Calculated properties

Task: estimate the RPBE//rev-vdW-DF2 result for the reaction CH3OH* → CH3O* + H* on Ir(111) precovered with 2.5 Me-amd per nm² (1.61 nm² cell, Me-amd: N,N'-dimethylacetamidinate).
Answer: activation barrier from the adsorbed reactant 1.06 eV and reverse activation barrier from the separately adsorbed products 0.36 eV

Q: What does RPBE//rev-vdW-DF2 give for the reaction Rh(MeCp)(chd)* → Rh(MeCp)* + chd* on Rh(211) precovered with 7.3 CO per nm² (1.78 nm² cell, chd: 1,3-cyclohexadiene) (remark: the saddle has no imaginary mode on a rigid slab; the layer rearranges into a higher form than its reference, and a lower one may exist; the saddle is mainly another motion than the bond's breaking; the reactant is unbound in this method, so this means little)?
A: The activation barrier from the adsorbed reactant is 2.55 eV.